Calculated properties

gas-phase dissociative ionization e⁻ + Zr(NH2)3(NMe2) → Zr(NH2)2(NMe2) + NH2⁺ + 2 e⁻ | B2GP-PLYP-D3(BJ)//ωB97X-D3(BJ) (remark: not checked against measurements) | minimum energy thermochemically required for the reaction at 0 K: 15.32 eV
dissociation of adsorbed HCl into Cl* and H* on Mo(110) at a Cl precoverage of 8.0 nm⁻², slab cell with a surface area of 1.12 nm² | RPBE//rev-vdW-DF2 (remark: the layer rearranges into a higher form than its reference, and a lower one may exist; any barrier to entering the layer is left out; the saddle is mainly another motion than the bond's breaking) | transition-state energy referenced to the vapour-phase reactant: 0.88 eV
(100)-oriented Si slab with a 2×1 reconstruction and every dimer atom singly terminated by Cl, one impact of a neutral 50 eV Ar atom, incident at 75° from the normal, on a line that passes 0.97 Å from Cl 1.9 Å above the top and 0.70 Å from Cl 1.9 Å above the top, slab at 0 K, depths below the host's highest atom, negative above it | r2SCAN molecular dynamics (remark: one trajectory, not a mean) | projectile depth d(t = 118.4 fs): -5.82 angstrom
wurtzite AlN with Si on 6.25% of the cation sites and compensating vacancies on 2.08% of the cation sites, (0001) film at -2% biaxial strain, one quasi-random Al44Si3N48 cell | r2SCAN meta-GGA (remark: not checked against measurements) | longitudinal sound velocity v33^D: 11.53 km/s
InGaZnO₄ quenched into the amorphous state at 270 K ps⁻¹, O atom (neighbours Zn at 1.98 Å (which has 4 O), Zn at 1.98 Å (5 O), In at 2.08 Å (4 O), Zn at 2.19 Å (4 O); 3.14 Å from the defect) at an O vacancy holding one H (charge -1; as H on metal; the missing O was bonded to 2 In and 1 Ga; nearest metals Ga at 1.6 Å, In at 2.1 Å, In at 2.7 Å, Ga at 3.5 Å and Ga at 3.6 Å) | r2SCAN ΔSCF (remark: not checked against measurements; a learned potential made the glass; it may ionize in a larger cell; metals trap two of the electrons, and in HSE06 such forms are almost never as stable as charge +1; without the cell's charged background, about 0.2 eV higher per unit of positive charge) | O 1s XPS binding energy shift vs. the mean over O atoms in the defect-free film: -0.37 eV
amorphous Al₂O₃ with 7.2 OH/nm², reaction O-H* + InMe3 → O-InMe2* + CH4 (InMe3 = trimethylindium), in-plane cell area 1.11 nm² | HSE06-D3(BJ)//r2SCAN+rVV10 (remark: r2SCAN+rVV10 missed its lab check on barriers; one patch of a glass that a learned potential made; the slab has a lower form) | ETS relative to the separated reactants: -0.83 eV
RuCp2 adsorbed on fluorinated bixbyite Y2O3(111), with 3.1 bridging F per nm², undissociated, 0.52 molecules/nm² | RPBE-D3//r2SCAN+rVV10 (remark: not checked against measurements) | Ead (negative values indicate attraction to the surface): -1.06 eV
Mg_Ga + H near the interface of amorphous Al₂O₃ on amorphous InGaZnO₄, 2.3 Å deep in a-InGaZnO₄, measured from interface 1 | HISS (remark: one site in one model; includes a wider rearrangement of the stack; the same calculation in HSE06 missed its lab check) | defect level (+2/0) above EV of a-InGaZnO₄: 1.86 eV
hcp Ru(0001) / 2 atomic planes of bcc Mo(110) / hcp Ru(0001) junction, written from the bottom layer up, lattice-matched with 15:14:15 surface cells, strains up to 1.8%, close-packed rows misoriented by 11° at the lower interface and 11° at the upper | r2SCAN meta-GGA (remark: an idealized interface) | interlayer distance between Mo and the upper Ru: 2.28 angstrom | shortest interatomic distance between the Mo layer and the Ru above it: 2.45 angstrom
the reaction Rh(EtCp)(cod)(g) + 9/4 CH3OH(g) → Rh(s) + 15/2 C2H4(g) + 9/4 CO(g), cod: 1,5-cyclooctadiene | rev-vdW-DF2 (remark: this method missed its lab check, putting depositions too far uphill) | reaction energy without zero-point or thermal corrections: 6.21 eV | ΔG_rxn (200 °C, each gas at 1 bar): 0.23 eV | ΔG_rxn (300 °C, each gas at 1 bar): -0.88 eV | ΔG_rxn (400 °C, each gas at 1 bar): -1.98 eV
BN in F-43m, coherent twin boundary on (111), a rotation twin, under 3% tensile strain along the plane's normal, counting the work against that constant stress | HSE06 on r2SCAN geometries | potential energy offset for electrons across the fault, cation-face side minus anion-face side: 0.042 eV
cubic Ta (tantalum) in Im3̄m, no. 229, (111) biaxial tension, equal in-plane strains, zero out-of-plane normal stress | r2SCAN meta-GGA | stiffness of the softest long-wavelength acoustic mode at 4% biaxial strain: 32.2 GPa | stiffness of the softest long-wavelength acoustic mode at 6% biaxial strain: 26.2 GPa
hafnon (hafnium silicate), V_{O}–Hᵢ complex, charge 0, spin 1/2, about Cs symmetry, nucleus: O with 1 Si at 1.62 Å and 2 Hf at 2.10 to 2.25 Å, 5.74 Å from the atom with the most spin | HSE06 hybrid DFT (remark: this charge is never the stable one) | isotropic hyperfine interaction with the oxygen-17 nucleus: -20.7 MHz | ¹⁷O axial hyperfine parameter b with A∥ = a + 2b: -0.97 MHz | ¹⁷O NQCC: -2.97 MHz | ηQ: 0.79 | spin density integrated over the atom's Voronoi cell: 0.012 electrons | integrated s spin density inside the atomic PAW sphere: 0.002 electrons
unmodified HfO₂(1̄11) in the monoclinic phase, ordered monolayer of the thiol C6H5F9S (R-SH → RS* + H*, R = 1H,1H,2H,2H-perfluorohexyl, H* on a surface anion) | BEEF-vdW on rev-vdW-DF2 geometries (remark: this kind of calculation missed its lab check; at one density or more, protons moved, so the layer isn't quite the equation's product) | grafting density that minimizes the energy per molecule (candidates 2.29 and 3.44): 2.29 molecules/nm²
reaction MoCl* → Mo* + Cl* on Mo/Si-terminated tetragonal MoSi2(110) | RPBE//rev-vdW-DF2 | forward activation barrier from the adsorbed reactant: 1.07 eV
P replacing one Rh atom at a depth of 0.5 Å in Si-terminated RhSi(011) (MnP structure), b < a < c setting, P relaxes off-site | rev-vdW-DF2 (remark: this method missed its lab check on pure metals; reference state: a whole plane shifted sideways, so it may depend on the slab's size) | energy of the impurity at this site relative to the same kind of site 3.3 Å deep (negative means more stable here): -1.19 eV
gaseous AsH(SH), name: hydrido(sulfanyl)arsenic | ωB97M-V//ωB97X-D3(BJ) (remark: not checked against measurements) | adiabatic ionisation potential (AIP): 8.02 eV
bare Co(0001), reaction C6H6N* + H2 → aniline + H* at a full inhibitor layer of aniline (bound by aniline → C6H6N* + ½ H2; 2.0 per nm²), 1.47 nm² cell | optB88-vdW//r2SCAN+rVV10 (remark: r2SCAN+rVV10 missed its lab check on layers' densities and losses) | ETS relative to the separated reactants: 0.39 eV | largest Ea from a path minimum: 0.42 eV | E(adsorbed products) − E(separated reactants): -0.72 eV | E(separated products) − E(separated reactants): 0.47 eV | desorption energy E_des of the gas-phase product: 1.19 eV
a-Si₃N₄ surface bearing 4.3 NH₂ groups and 4.3 NH groups per nm², reaction [C11H19O2]* + Ru(tmm)(CO)3 → [C11H19O2]Ru(tmm)(CO)2* + CO (Ru(tmm)(CO)3 = tricarbonyl(trimethylenemethane)ruthenium) at a full inhibitor layer of 2,2,6,6-tetramethyl-3,5-heptanedione (enol) (bound by Hthd + NH2* → C11H19O2* + NH3; 1.7 per nm²), less one molecule per cell,, 1.16 nm² supercell, gas pressure 10 Pa | transition-state theory on r2SCAN+rVV10 (remark: not checked against measurements; an unconfirmed saddle; its edge-sharing tetrahedra may be unusually reactive; one patch of a glass that a learned potential made; the reference layer relaxed to a lower form; the slab has a lower form; with estimated vibrations) | log10(ν / s⁻¹) of the reaction out of the adsorbed state at 250 °C: 13.5 | lg(k/s⁻¹) for the reaction starting from the adsorbed state, 250 °C: -8.3
CO/CoSi₂(110), Co/Si-terminated surface, slab cell with a surface area of 1.21 nm² | rev-vdW-DF2 | Φ at 0.8 adsorbates per nm²: 5.25 eV | mean Bader partial charge summed over each adsorbate, at 0.8 adsorbates per square nanometer: -0.22 e | Φ at 3.3 adsorbates per nm²: 5.62 eV | mean Bader partial charge summed over each adsorbate, at 3.3 adsorbates per square nanometer: -0.21 e | Φ at 4.9 adsorbates per nm²: 5.82 eV | mean Bader partial charge summed over each adsorbate, at 4.9 adsorbates per square nanometer: -0.21 e
HfO₂:Sc (Pca2₁, 6.25% cation-site substitution, 1.56% of O sites vacant for charge balance), (111) film, +1% biaxial strain, one Hf₃₀Sc₂O₆₃ SQS | r2SCAN meta-GGA (remark: not checked against measurements) | a-axis lattice constant: 5.261 angstrom | b: 5.046 angstrom | cell parameter c: 5.093 angstrom
otherwise H-covered 4H-SiC(0001), reaction SiH4(g) → SiH3* + H* (dissociative adsorption) at two neighbouring top atoms (bare Si and bare Si), in-plane supercell area 0.98 nm² | r2SCAN+rVV10 | formed Si-Si bond length in the final state (FS): 2.39 angstrom | product-state bond length of the newly formed H–Si bond: 1.49 angstrom
zinc blende GaN doped with Zr on 18.8% of cation sites, charge-compensated by cation vacancies on 6.25% of cation sites, zero stress, one Ga₃₆Zr₉N₄₈ special quasirandom structure (SQS) | r2SCAN+rVV10 | V/N_cation: 23.70 Å3
surface-bound cyclo-CH₂CH₂CH₂CH₂CH on Si-terminated, (210)-oriented HfSi (unit cell with b < c < a) | RPBE//rev-vdW-DF2 (remark: the same calculation in rev-vdW-DF2 missed its lab check) | E_f (vs. CH₄(g), H₂(g)): 5.25 eV
amorphous HfF₄, reaction HfH* + F* + H2(g) → HfH2* + HF(g) at a top Hf atom (originally bonded to 6 F), 1.39 nm² slab cell | r2SCAN+rVV10 (remark: not checked against measurements; one site of one small amorphous model) | reaction energy for uptake of the ligand: 1.91 eV
In-Ga-O in the amorphous phase (In:Ga at. ratio 1:5), In atom (neighbours O at 2.05, 2.10, 2.12, 2.18 and 2.27 Å; nearest metal Ga at 3.00 Å; 4.24 Å from the defect) at an O vacancy (charge +1; the missing O was bonded to 3 Ga; nearest metals Ga at 1.8 Å, Ga at 2.2 Å, Ga at 2.4 Å, Ga at 3.4 Å and Ga at 3.5 Å) | r2SCAN meta-GGA (remark: a learned potential made the glass; this form is never the stable one in HSE06) | local s spin magnetization inside the PAW sphere: -0.001 electrons | p component of the local spin magnetization in the PAW sphere: 0.000 electrons | d-projected spin population within the atomic PAW sphere: 0.000 electrons
gaseous VOCl⁻, quartet, anion of: chlorooxovanadium | ωB97X-D3(BJ) | r(V-O): 1.627 angstrom | r(V-Cl): 2.343 angstrom | angle subtended at V by Cl and O: 142 deg
substitutional Si on the Sc site at the Σ5 (210)[001] symmetric tilt grain boundary in L1₂-ordered Al₃Sc, one solute per 1.12 nm² of boundary area | r2SCAN meta-GGA (remark: not checked against measurements) | change in ideal work of separation per segregant atom, Rice-Wang thermodynamic model, segregant at its most favourable site on either fracture surface (negative if embrittling): -0.46 eV | ΔW_sep (solute at its lowest-energy fracture-surface site): -0.07 J/m2 | surface segregation energy from a substitutional site in bulk Al₃Sc, solute at its most stable site on either fracture surface (negative if bound): -1.77 eV
intermediate of the gas-phase ligand exchange MoHCp(CO)3 + AlH3 → MoH2(CO)3 + AlH2Cp, singlet, both breaking and forming bonds present | PBE0-D3(BJ)//ωB97X-D3(BJ) (remark: not checked against measurements) | H_rel (298 K, separated reactants as zero): -22.8 kJ/mol
MoI adsorbed on the (110) facet of Mo₅Si₃ with Si as the terminating layer | rev-vdW-DF2 | shortest interfacial Mo–Si bond, adsorbate Mo to surface Si: 2.37 angstrom | d_min(Mo_ads-Mo_surf): 2.83 angstrom | shortest interfacial I–Mo bond, adsorbate I to surface Mo: 2.82 angstrom | d_Mo–I of the adsorbed species: 2.83 angstrom
the aqueous cleavage of the Ga-P bond of Ga(OH)2(H2O)-PH2 (a cluster model of GaP) by HF, 3 further explicit waters, etchant at 1 mol/L, a path on which the metal first binds the new group | ωB97M-V/C-PCM//B3LYP-D4 (remark: this method missed its lab check; in ωB97M-V/SMD it lies below a neighboring minimum, so is no barrier from that side; includes the metal's uptake of water; the metal may hold too few waters) | free energy of the third transition state (Ga-P bond breaking) with respect to the isolated reactants at 25 °C: -33.0 kJ/mol
Ru/Mg(0001) (single adatom) | transition-state theory on PBEsol with r2SCAN+rVV10's prefactor (remark: the same calculation in r2SCAN+rVV10 missed its lab check on barriers; the adatom is metastable, as it's lower once it enters or rearranges the surface; functionals disagree on its spin; only a scale, as the barrier is under 3 kT) | single-path hopping rate in the most favorable direction at 100 °C: 1.3e+11 s⁻¹ | single-path hopping rate in the most favorable direction at 250 °C: 3.1e+11 s⁻¹ | single-path hopping rate in the most favorable direction at 400 °C: 4.9e+11 s⁻¹